First-principles data

Mo(CH2CHCHCH2)(CH2CHCCH2) adsorbed on Mo(110) precovered with 8.0 O per nm², 1.12 nm² cell by rev-vdW-DF2 (remark: this method missed its lab check on clean surfaces; the layer rearranges into a higher form than its reference, and a lower one may exist; it binds differently on the clean surface) => change in adsorption energy from the clean surface (positive if weaker) 2.13 eV